Calculated properties

* thermal ALD of Ir on Ir(100) from Ir(MeCp)(cod), then N2H4, doses: 10 Pa for 2 s then 100 Pa for 10 s, with 5 s purges, cod: 1,5-cyclooctadiene: a mean-field microkinetic model on rev-vdW-DF2 (worse than guessing on published processes) (remark: this model missed its lab check; the model has no sink for the precursor's carbon, so any that stays limits growth; self-limited growth) net number of Ir atoms deposited per unit area per cycle at 400 °C 1.1 atoms/nm²